When a (100)-oriented eta2-AlCu surface (film thickness 6.0 Å) is calculated with DFT (r2SCAN), the work function is 4.3 eV.